Calculated properties

With PET-OMat-S (machine-learned potential), we obtain for a sheet of VS2 a mean 2D Young's modulus of 83.32 N/m.
With MACE-MPA-0 (machine-learned potential), we obtain for an isolated sheet of iron iodide (FeI2) a mean 2D Young's modulus of 23.22 N/m.
With GGA-PBEsol, we obtain for a sheet of PbBi2Te4 a mean 2D Young's modulus of 69.52 N/m.
With GGA-PBEsol, we obtain for an isolated sheet of HfSSe a mean 2D Young's modulus of 74.66 N/m.
With PET-OMAD-S (machine-learned potential), we obtain for an isolated sheet of Hf3S5Se a mean 2D Young's modulus of 69.09 N/m.
With GGA-PBEsol, we obtain for an isolated sheet of Cd2SSe a mean 2D Young's modulus of 64.57 N/m.
Calculations on an isolated sheet of Si with GFN1-xTB (tight binding) yield a mean 2D Young's modulus of 57.05 N/m.
Calculations on an isolated sheet of InBiPBr with GGA-PBE yield a mean 2D Young's modulus of 38.26 N/m.
With PBE+D3, we obtain for an isolated sheet of gallium telluride (GaTe) a mean 2D Young's modulus of 55.37 N/m.
With MACE-MPA-0+D3(BJ) (machine-learned potential), we obtain for an isolated sheet of tungsten molybdenum telluride (WMoTe4) a mean 2D Young's modulus of 71.02 N/m.
With GGA-PBEsol, we obtain for an isolated sheet of cadmium chloride (CdCl2) a mean 2D Young's modulus of 27.07 N/m.
Calculations on a sheet of WO2 with PET-MAD-S 1.6 (machine-learned potential) yield a mean 2D Young's modulus of 230.9 N/m.
With DFT-LDA, we obtain for an isolated sheet of indium gallium telluride (InGaTe2) a mean 2D Young's modulus of 50.34 N/m.
With PET-OMat-S (machine-learned potential), we obtain for an isolated sheet of PbGeAs2 a mean 2D Young's modulus of 55.27 N/m.
Calculations on an isolated sheet of platinum selenide (PtSe2) with SevenNet-0 (machine-learned potential) yield a mean 2D Young's modulus of 18.29 N/m.
Calculations on a sheet of FeBr2 with MACE-MPA-0 (machine-learned potential) yield a mean 2D Young's modulus of 27.72 N/m.
With PET-MAD-S 1.6 (machine-learned potential), we obtain for an isolated sheet of tungsten selenide (WSe2) a mean 2D Young's modulus of 108.5 N/m.
With PET-MAD-S 1.6+D3(BJ) (machine-learned potential), we obtain for an isolated sheet of BP a mean 2D Young's modulus of 143.5 N/m.
Calculations on an isolated sheet of palladium telluride (PdTe2) with GGA-PBEsol yield a mean 2D Young's modulus of 36.82 N/m.
Calculations on an isolated sheet of tungsten molybdenum sulfide (WMoS4) with GGA-PBE yield a mean 2D Young's modulus of 136.0 N/m.
With GGA-PBE, we obtain for a sheet of MoTe2 a mean 2D Young's modulus of 78.80 N/m.
With GGA-PBEsol, we obtain for an isolated sheet of Sn2SSe a mean 2D Young's modulus of 37.74 N/m.
Calculations on a sheet of FeOCl with r²SCAN (remark: not the ground state; doubtful) yield a mean 2D Young's modulus of 107.8 N/m.
With GGA-PBEsol, we obtain for an isolated sheet of Sb2Te3 a mean 2D Young's modulus of 58.65 N/m.